| compound | space group | system | method | remark | result |
|---|---|---|---|---|---|
| SrCu₅ | P6/mmm | V(Cu) (q = 0) center (6-fold site), +3% biaxial strain in the (0001) plane, 36-atom supercell | revPBE+D3(BJ) | - | average DOS within approximately ±0.4 eV of the Fermi level 0.403 states/eV per atom |
| Si₄C₃Ge | Pmm2 | Ga(Si) center (next to 2 C), sublattice concentration 1/16 | rev-vdW-DF2 | - | average DOS within approximately ±0.4 eV of the Fermi level 0.073 states/eV per atom |
| Au₂SiP₂ | Cmcm | - | LAK | - | average DOS within approximately ±0.4 eV of the Fermi level 0.305 states/eV per atom |
| NbW₂MoS₈ | P3m1 | - | GFN1-xTB (tight binding) | - | average DOS within approximately ±0.4 eV of the Fermi level 0.252 states/eV per atom |
| ordered Hf₀.₈₇₅Zr₀.₁₂₅C | P4/mmm | - | LDA | - | average DOS within approximately ±0.4 eV of the Fermi level 0.140 states/eV per atom |
| ordered Ga₀.₁₂₅Al₀.₈₇₅ | Cmmm | Sn(Ga) center, sublattice concentration 1/4 | PBE | - | average DOS within approximately ±0.4 eV of the Fermi level 0.387 states/eV per atom |
| VNbCN | P3m1 | v(Nb) (q = 0) center, -1.5% biaxial strain in the (0001) plane, 36-atom supercell | WC | - | average DOS within approximately ±0.4 eV of the Fermi level 0.441 states/eV per atom |
| ScVB₄ | Pmmm | - | LDA | - | average DOS within approximately ±0.4 eV of the Fermi level 0.240 states/eV per atom |
| CsRbSb2O6 | Fm-3m | - | BLYP | doubtful | average DOS within approximately ±0.4 eV of the Fermi level 0.289 states/eV per atom |
| Ni₂B (dinickel boride) | I4/mcm | V(B) (q = 0) center, calculated in a cell of 24 atoms | PBEsol | - | average DOS within approximately ±0.4 eV of the Fermi level 0.715 states/eV per atom |
| Nb₂CAs MAX phase | P6₃/mmc | - | rVV10 | - | average DOS within approximately ±0.4 eV of the Fermi level 0.361 states/eV per atom |
| AlCu | P-1 | Ag(Cu) center (site 1 of 3), 10% Ag doping | PBE | - | average DOS within approximately ±0.4 eV of the Fermi level 0.215 states/eV per atom |
| Li2AuCd | Fm-3m | Hg substituting for Au, 12.5% Hg | PBEsol | - | average DOS within approximately ±0.4 eV of the Fermi level 0.289 states/eV per atom |
| LiSc | C2/m | - | LDA | - | average DOS within approximately ±0.4 eV of the Fermi level 1.303 states/eV per atom; mixing enthalpy (reference states: Sc and Li, both in space group P63/mmc) 218.2 meV per atom |
| CSi₅ | P-6m2 | B(Si) center (site 1 of 5), 3.33% B doping | GFN1-xTB (tight binding) | - | average DOS within approximately ±0.4 eV of the Fermi level 0.132 states/eV per atom |
| TiNbB₄ | P6/mmm | - | r2SCAN | - | average DOS within approximately ±0.4 eV of the Fermi level 0.247 states/eV per atom |
| Fe₃Ni₂₀B₆ | Fm-3m | - | PBE | doubtful: the average over energy may be far from the value at the Fermi level itself, and can even change the other way | average DOS within approximately ±0.4 eV of the Fermi level 0.804 states/eV per atom; spin polarisation of the electronic states near the Fermi level -27.27 % |
| ordered TiSi₀.₈₇₅Ge₀.₁₂₅ | P2/m | - | r2SCAN | - | average DOS within approximately ±0.4 eV of the Fermi level 0.545 states/eV per atom |
| Nb₂W₂S₇Se | Pm | V(S) (q = 0) center (site 7 of 7), calculated in a cell of 24 atoms | PBE+D3(BJ) | doubtful | average DOS within approximately ±0.4 eV of the Fermi level 0.494 states/eV per atom |
| InGa₂As₂Sb | P3m1 | Bi(Sb) center, sublattice concentration 1/4 | LDA | - | average DOS within approximately ±0.4 eV of the Fermi level 0.055 states/eV per atom |
| TaCuAl₁₀ | P-1 | - | r2SCAN | - | average DOS within approximately ±0.4 eV of the Fermi level 0.405 states/eV per atom |
| Y₃ScCu₄ | Im-3m | V(Y) (q = 0) center, calculated in a cell of 32 atoms | PBE | - | average DOS within approximately ±0.4 eV of the Fermi level 0.788 states/eV per atom |
| CaNi4PbSi2 | P-6m2 | - | PBEsol | - | average DOS within approximately ±0.4 eV of the Fermi level 0.590 states/eV per atom |
| TaSi₂ (tantalum disilicide) | Fddd | Zr(Ta) center, 25% Zr doping | LDA | - | average DOS within approximately ±0.4 eV of the Fermi level 0.307 states/eV per atom |